TiSiC$_2$ (P6$_3$mc, hexagonal) by PBEsol -> electron effective mass 0.35 m_e